Calculated properties

Within a mean-field microkinetic model on optB88-vdW//rev-vdW-DF2 (worse than guessing on published processes), thermal ALD of TaSi2 on Si-terminated TaSi2(10-12) using Ta(CH3)3Cl2 and then SiH3CH3 (doses: 10 Pa for 2 s then 100 Pa for 10 s, with 5 s purges) (remark: this model missed its lab check; the model has no sink for the precursor's carbon, so any that stays limits growth; saturation is unsure, as dense layers rebuild the surface; no growth of TaSi2, with solid C favoured; that may be false, as this functional puts deposition too far uphill; not yet steady) is found to have a net Si growth per cycle (200 °C) of 0.014 atoms/nm² and a net Ta growth per cycle (200 °C) of 0.00 atoms/nm².
thermal ALD of TiSi2 on Si-terminated C54-TiSi2(111) from Ti(N(CH3)2)3Cp, then Si3H8 (doses: 10 Pa for 2 s then 100 Pa for 10 s, with 5 s purges) was studied in a mean-field microkinetic model on optB88-vdW//rev-vdW-DF2 (worse than guessing on published processes) (remark: this model missed its lab check; the model has no sink for the precursor's carbon, so any that stays limits growth; saturation is unsure, as dense layers rebuild the surface; no growth of TiSi2, with solid SiC favoured; that may be false, as this functional puts deposition too far uphill), where its net Si growth per cycle (100 °C) equals 0.00 atoms/nm², its net Ti growth per cycle (100 °C) equals 0.00 atoms/nm², its net Si growth per cycle (200 °C) equals 0.00 atoms/nm², its net Ti growth per cycle (200 °C) equals 0.00 atoms/nm², its net Si growth per cycle (300 °C) equals 0.00 atoms/nm² and its net Ti growth per cycle (300 °C) equals 0.00 atoms/nm².